Computed values

According to HSE06, a Ni-for-Hf substitution in monoclinic hafnium(IV) oxide (No. 14) (charge 0, spin 1, about C1 symmetry, nucleus: O with 1 Ni at 2.08 Å and 3 Hf at 2.09 to 2.20 Å, 2.08 Å from the atom with the most spin) (remark: the ground state is unsure) has an oxygen-17 hyperfine interaction tensor eigenvalue closest to zero of -20.9 MHz, a ¹⁷O A-tensor eigenvalue of intermediate magnitude of -21.0 MHz, a ¹⁷O A-tensor eigenvalue of largest magnitude of -39.7 MHz and a core contribution to the ¹⁷O Fermi contact term of 4.59 MHz.

According to HSE06, C on Al's site next to interstitial O in alpha-Al2O3 (R-3c) (charge 0, spin 1/2, about C1 symmetry, nucleus: O with 1 C at 1.32 Å and 2 Al at 1.93 to 1.98 Å, 3.45 Å from the atom with the most spin) (remark: this charge is never the stable one) has an oxygen-17 hyperfine interaction tensor eigenvalue closest to zero of 0.36 MHz, a ¹⁷O A-tensor eigenvalue of intermediate magnitude of -0.39 MHz, a ¹⁷O A-tensor eigenvalue of largest magnitude of -18.9 MHz and a core contribution to the ¹⁷O Fermi contact term of 4.69 MHz.

According to HSE06, a F-for-O substitution neighboring a Ge-for-Si substitution in α-quartz silicon(IV) oxide (No. 154) (charge 0, spin 1/2, about C1 symmetry, nucleus: O with 2 Si at 1.61 to 1.62 Å, 2.8 Å from the atom with the most spin) has an oxygen-17 hyperfine interaction tensor eigenvalue closest to zero of -53.7 MHz, a ¹⁷O A-tensor eigenvalue of intermediate magnitude of -53.9 MHz, a ¹⁷O A-tensor eigenvalue of largest magnitude of -79.2 MHz and a core contribution to the ¹⁷O Fermi contact term of 5.79 MHz.